Simulation summary

ωB97M-V/SMD//B3LYP-D4 run on third transition state in the aqueous cleavage of the Zr-N bond of ZrF3-NH2 (a cluster model of the oxidised surface of a nitride of Zr) by H2O2 (keeping its O-O bond), 3 further explicit waters, etchant at 1 mol/L, a path on which the metal first binds the new group; at this point: Zr-N breaks finished: Wiberg bond index of the Zr–N bond to the leaving group = 0.13, IAO atomic charge at the Zr centre = 1.82 e, IAO-derived partial atomic charge on the N being displaced = -0.85 e